## monoclinic CsAgCdBr4 (space group P2_1/m)
r2SCAN+rVV10 results
energy above hull (E_hull): 59 meV atom⁻¹
cohesive energy: 2.74 eV atom⁻¹
density ρ: 4.81 g/cm³